Calculated properties

Within r2SCAN+D3(BJ), Cd2LiGe [F-43m, cubic] (under an applied pressure of 4.5 GPa) is found to have a volume of 17.7 Å³/atom.